Simulation summary

sinoite (disilicon dinitride oxide), P–H complex (P(Si)–H(i)) by hybrid DFT (HSE06) (remark: P_Si–H_i(+2) is lower with its parts further apart) -> binding energy (positive if they attract) (Fermi level at the valence band's top) -0.97 eV
alpha-quartz SiO2 [P3221], S on O's site next to interstitial F by hybrid DFT (HSE06) (remark: S_O–F_i(+3) can rearrange into a lower defect; S_O–F_i(+3) may not be converged; the host may rearrange around S_O–F_i(+3); S_O(+2) may not be converged; the host may rearrange around S_O(+2); F_i(+1) can rearrange into a lower defect; F_i can rearrange into a lower defect) -> binding energy (positive if they attract) (Fermi level at the valence band's top) 2.18 eV
α-aluminum oxide [R-3c], Hf–Zn complex (Hf(Al)–Zn(Al)) by hybrid DFT (HSE06) (remark: Hf_Al–Zn_Al(-2) is lower with its parts further apart; some electrons of Hf_Al(-2) may be the host's own) -> binding energy (positive if they attract) (Fermi level at the conduction band's bottom) -0.17 eV
cubic boron nitride, Mg–Si complex (Mg(B)–Si(B)) by DFT (r2SCAN) -> binding energy (positive if they attract) (Mg_B(0) + Si_B(+1) → Mg_B–Si_B(+1)) 0.30 eV, binding energy (positive if they attract) (Mg_B(-1) + Si_B(+1) → Mg_B–Si_B(0)) 0.77 eV
rhombohedral LAO, N–vacancy complex (N(O)–Vac(Al)) by hybrid DFT (HSE06) (remark: N_O–v_Al(+5) may not be converged; the host may rearrange around v_Al(+2); a lower state of v_Al(+2) may be missing) -> binding energy (positive if they attract) (N_O(+3) + v_Al(+2) → N_O–v_Al(+5)) 7.17 eV
zinc-blende gallium(III) arsenide, As–S complex (As(Ga)–S(As)) by hybrid DFT (HSE06) -> binding energy (positive if they attract) (As_Ga(0) + S_As(+1) → As_Ga–S_As(+1)) 0.93 eV
HZO (HfZrO4) [Pc], La–Si complex (La(Hf)–Si(Hf)), ordered mixed crystal by hybrid DFT (HSE06) (remark: some electrons of La_Hf–Si_Hf(-3) may be the host's own; some electrons of Si_Hf(-2) may be the host's own) -> binding energy (positive if they attract) (La_Hf(-1) + Si_Hf(-2) → La_Hf–Si_Hf(-3)) -0.02 eV
β-gallium(III) oxide, Zn–Li complex (Zn(Ga)–Li(i)) by hybrid DFT (HSE06) -> binding energy (positive if they attract) (Zn_Ga(+1) + Li_i(+1) → Zn_Ga–Li_i(+2)) 0.00 eV, binding energy (positive if they attract) (Zn_Ga(0) + Li_i(+1) → Zn_Ga–Li_i(+1)) 0.29 eV, binding energy (positive if they attract) (Zn_Ga(-1) + Li_i(+1) → Zn_Ga–Li_i(0)) 0.75 eV
zinc-blende SiGe, B–vacancy complex (B(Si)–Vac(Si)), ordered mixed crystal by hybrid DFT (HSE06) (remark: B_Si–v_Si(+1) can rearrange into a lower defect; B_Si–v_Si can rearrange into a lower defect; B_Si(-1) can rearrange into a lower defect) -> binding energy (positive if they attract) (B_Si(-1) + v_Si(+1) + h⁺ → B_Si–v_Si(+1)) 0.60 eV
diamond cubic silicon [Fd-3m], B–In complex (B(Si)–In(Si)) by hybrid DFT (HSE06) -> binding energy (positive if they attract) (Fermi level at the valence band's top) 0.47 eV, binding energy (positive if they attract) (Fermi level at mid-gap) -0.19 eV, binding energy (positive if they attract) (Fermi level at the conduction band's bottom) -0.22 eV, binding energy (positive if they attract) (between neutral defects) 0.47 eV
monoclinic ZrO2 [P21/c], N on O's site next to interstitial H by PBE0 -> binding energy (positive if they attract) (N_O(+1) + H_i(+1) → N_O–H_i(+2)) 0.75 eV, binding energy (positive if they attract) (N_O(-1) + H_i(+1) → N_O–H_i(0)) 0.79 eV, binding energy (positive if they attract) (N_O(-1) + H_i(-1) → N_O–H_i(-2)) -0.16 eV
hexagonal La2O3 [P-3m1], N on O's site next to Zr on La's site by DFT (r2SCAN) -> binding energy (positive if they attract) (N_O(-1) + Zr_La(+1) → N_O–Zr_La(0)) 0.51 eV, binding energy (positive if they attract) (N_O(-1) + Zr_La(-1) → N_O–Zr_La(-2)) 0.23 eV
hafnium orthosilicate (HfSiO4) [I4_1/amd], N–P complex (N(O)–P(Si)) by hybrid DFT (HSE06) (remark: N_O–P_Si(+6) may not be converged; the host may rearrange around N_O–P_Si(+6); N_O(+5) may not be converged; the host may rearrange around N_O(+5)) -> binding energy (positive if they attract) (Fermi level at the valence band's top) -1.40 eV
β-silicon carbide, B–O complex (B(C)–O(C)) by hybrid DFT (HSE06) -> binding energy (positive if they attract) (B_C(-1) + O_C(+2) → B_C–O_C(+1)) 1.07 eV
bixbyite In2O3 [Ia-3], interstitial O next to interstitial O by hybrid DFT (HSE06) -> binding energy (positive if they attract) (Fermi level at the host's own trapped hole's level) -1.14 eV, binding energy (positive if they attract) (Fermi level at mid-gap) 0.20 eV, binding energy (positive if they attract) (Fermi level at the conduction band's bottom) 0.06 eV, binding energy (positive if they attract) (between neutral defects) 0.20 eV
wurtzite gallium(III) nitride, P–F complex (P(N)–F(i)) by hybrid DFT (HSE06) (remark: F_i can rearrange into a lower defect) -> binding energy (positive if they attract) (P_N(+1) + F_i(+1) + h⁺ → P_N–F_i(+3)) 3.28 eV, binding energy (positive if they attract) (P_N(0) + F_i(+1) → P_N–F_i(+1)) 1.54 eV, binding energy (positive if they attract) (P_N(0) + F_i(-1) → P_N–F_i(-1)) 0.00 eV